First-principles data

r²SCAN run on reduced-density amorphous InGaZnO₄ (ρ = 5.24 g cm⁻³), Ga atom (neighbours O at 1.83, 1.84 and 1.89 Å; H at 1.59 Å; nearest metal Zn at 3.09 Å; 1.59 Å from the defect) at an O vacancy holding one H (charge -1; as H on metal; the missing O was bonded to 2 In, 1 Ga and 1 Zn; nearest metals Zn at 1.8 Å, Ga at 1.9 Å, In at 2.0 Å, In at 2.6 Å and In at 3.8 Å) (remark: such values missed their lab check; a learned potential made the glass; it may ionize in a larger cell; metals trap two of the electrons, and in HSE06 such forms are almost never as stable as charge +1) finished: C_Q(⁷¹Ga) = -15.8 MHz, electric field gradient asymmetry parameter = 0.89